DFT results

HfRu2VO8 in P-4m2 by DFT (r2SCAN) → mean atomic volume 12 Å³ per atom
HgZn3S4 in P3m1, -0.75% biaxial strain in the (0001) plane by DFT (PBE) → ε_⊥ (normal to the (0001) plane) 0.479 %
N2 V1 W1 in R-3m, No. 166 by PET-OMAD-S (machine-learned potential) (remark: doubtful: it relaxed to a cell whose proportions differ from the given one's by over 8%) → mean atomic volume 9 Å³ per atom
Br1 Cl1 Cs2 in P4mm, No. 99, -1% equibiaxial strain in (001) by DFT (PBE) → mean atomic volume 39 Å³ per atom